Computed values

compound  system  theory  remark  result
amorphous SiO2 with 4.1 OH per nm²  reaction [C4H7O2]* + MoO2Cl2 → Cl* + [C4H7O2]MoO2Cl at a full inhibitor layer of butanoic acid (bound by nPrCOOH + OH* → C4H7O2* + H2O; 3.4 per nm²), less one molecule per cell,, 1.45 nm² cell  HSE06-D3(BJ)//r2SCAN+rVV10  not checked against measurements; from a constrained structure, not a true saddle; one patch of a glass that a learned potential made; the slab has a lower form  transition-state energy relative to the separated reactants 0.72 eV; surface reaction barrier starting from the adsorbed state 1.51 eV
a-Al2O3  reaction Al-O + H2O → Al-OH + H-O of one molecule with one Al-O bond, at one 1.83 Å bond picked for a low transition state and for a low product, with the attacked Al bonded to 5 O, and the leaving O to 3 Al at angles of 118° and 148° to the bond  PBE0-D3(BJ) on r2SCAN+rVV10 geometries  barely checked against measurements; a learned potential made the glass; other bonds change too; probably about 0.2 eV too low, to judge by coupled cluster on molecules; the search is unsure in glasses with a metal; includes a lasting rearrangement of the glass  transition-state energy relative to the gas-phase molecule and pristine glass -0.88 eV